DFT (PBEsol) gives the band of the scissor of NH2 bonded to Si (7 modes per cell) at the reacting site before the step N-H* + HfCl4 → N-HfCl3* + HCl on NH2-terminated α-cristobalite SiO2(101) (4.9 NH2/nm²) (simulation cell of 1.6 nm²) (remark: such values missed their lab check in r2SCAN+rVV10; one of several forms of this termination) a harmonic wavenumber (intensity-weighted mean) of 1519 cm-1.
hybrid DFT (HSE06) predicts that the Pt(Ga) defect in indium gallium zinc oxide (P2/m) (chemically ordered cations, lowest-energy relaxed structure in each charge state) (remark: not checked against measurements) has a relaxation volume (charge 0) of 6.1 Å³.